{"formula": "VWRhIr", "sg": "I-4m2", "xc": "r²SCAN", "average V Bader charge [e]": 1.14, "average W Bader charge [e]": 0.72, "average Rh Bader charge [e]": -0.70, "average Ir Bader charge [e]": -1.17}
{"formula": "ScAgSn", "sg": "P-62m", "xc": "r²SCAN", "average Sc Bader charge [e]": 1.52, "average Ag Bader charge [e]": -0.57, "average Sn Bader charge [e]": -0.95}
{"formula": "BaMg2ZnIn", "sg": "I4mm", "xc": "r²SCAN", "average Ba Bader charge [e]": 1.19, "average Mg Bader charge [e]": 1.21, "average Zn Bader charge [e]": -1.68, "average In Bader charge [e]": -1.94}
{"formula": "TlAgHfSe3", "sg": "P21/m", "xc": "r²SCAN+rVV10", "average Tl Bader charge [e]": 0.60, "average Ag Bader charge [e]": 0.18, "average Hf Bader charge [e]": 2.08, "average Se Bader charge [e]": -0.95}
{"formula": "Ba2BN2H", "sg": "Pnma", "xc": "r²SCAN", "average Ba Bader charge [e]": 1.49, "average B Bader charge [e]": 2.06, "average N Bader charge [e]": -2.15, "average H Bader charge [e]": -0.73}
{"formula": "LaNiRhGaAs", "sg": "P4/nmm", "xc": "r²SCAN", "average La Bader charge [e]": 1.58, "average Ni Bader charge [e]": -0.09, "average Rh Bader charge [e]": -1.04, "average Ga Bader charge [e]": 0.27, "average As Bader charge [e]": -0.73}
{"formula": "NaIrIn3", "sg": "Cmmm", "xc": "r²SCAN", "average Na Bader charge [e]": 0.81, "average Ir Bader charge [e]": -1.29, "average In Bader charge [e]": 0.16}
{"formula": "BaPd2In", "sg": "Pmmn", "xc": "r²SCAN", "average Ba Bader charge [e]": 1.28, "average Pd Bader charge [e]": -0.76, "average In Bader charge [e]": 0.23}